Computed values

Q: What does DFT-HSE06 give for the Au_Si-Se_Si associate in Si-I (charge +1, spin 1, about C3v symmetry, nucleus: Se with 3 Si at 2.42 to 2.43 Å and 1 Au at 2.74 Å, part of the defect, 2.74 Å from the atom with the most spin) (remark: the ground state is unsure; the isotropic part lacks core polarization; in a test radical the isotropic part was over 25% off the all-electron value)?
A: The isotropic part of the ⁷⁷Se hyperfine interaction is -16.9 MHz and the uniaxial hyperfine parameter (A∥ − A_iso)/2 of selenium-77 is -2.16 MHz.